DFT results

KCl2 in C2/m | r2SCAN+rVV10 | DOS effective mass md* of the conduction band 5.1 mₑ | conduction-band effective DOS at 300 K 2.9e+20 per cm³ | gap to the next-higher conduction band 2.74 eV | valence-band hole effective mass 1.3 mₑ | valence band DOS mass 4.3 mₑ | effective DOS Nv (T = 300 K) 2.2e+20 per cm³
TaMoFe4 in F-43m | DFT-r2SCAN | average volume per atom 13.2 A^3/atom
Sr2ZnMnO2S2 in P3m1 | DFT-r2SCAN | electron effective mass in the ab plane 0.24 mₑ | electron effective mass along c 0.83 mₑ
Ti4TaC4 in I4/m | DFT-r2SCAN | perceptual lightness L* 77 | CIELAB a* 2 | CIELAB b* 8 | CIELAB chroma C* 8
Ti3TaS8 in R-3m | r2SCAN+rVV10 | compression modulus 43 GPa
ZnGe2F6 in C2/c | r2SCAN+rVV10 (remark: elastically unstable) | stiffness coefficient c11 22.4 GPa | stiffness coefficient c12 8.7 GPa | stiffness coefficient c13 6.1 GPa | stiffness coefficient c22 18.0 GPa | stiffness coefficient c23 3.2 GPa | stiffness coefficient c33 33.0 GPa
SrNiIr in Imma | DFT-r2SCAN | compression modulus 120 GPa
NiAuAl2 in P4/mmm | DFT-r2SCAN | perceptual lightness L* 83 | CIELAB a* 0.00 | CIELAB b* -1 | CIELAB chroma C* 1